DFT results

| compound | case | method | remark | E_v of the slab's upper half relative to E_vac [eV] | CBM of the slab's upper half vs. vacuum [eV] |
|---|---|---|---|---|---|
| initially bare GaN(10-10), after adsorbing 4.1 H per nm² | 0.99 nm² cell | r2SCAN+rVV10 | - | -5.91 | -3.73 |
| a rearranged form of bare β-Si3N4(0001), after adsorbing 2.7 H per nm² | 1.50 nm² cell | r2SCAN+rVV10 | - | -5.78 | -2.55 |
| HBr-treated bixbyite Y2O3(111) (bare before treatment, 6.2 HBr/nm² adsorbed) | 1.94 nm² surface cell | HSE06//r2SCAN+rVV10 | a rebuilt layer, which a real surface needn't reach | -7.76 | -2.38 |
| Ge(100)-(2×1) passivated with one H per dimer atom, in which 1.6 H/nm² have been swapped for Br | 1.28 nm² surface cell | HSE06//r2SCAN+rVV10 | r2SCAN+rVV10 missed its lab check on level shifts | -5.66 | -3.90 |
| initially unpassivated AlN(10-10) with fluorine adsorbed to an areal density of 4.3 atoms/nm² | 0.93 nm² surface cell | r2SCAN+rVV10 | a rebuilt layer, which a real surface needn't reach | -6.64 | -4.50 |
| initially bare tetragonal SrTiO3(001), TiO2-ended, after adsorbing 0.8 HCl per nm² | 1.21 nm² cell | HSE06//r2SCAN+rVV10 | - | -7.05 | -3.94 |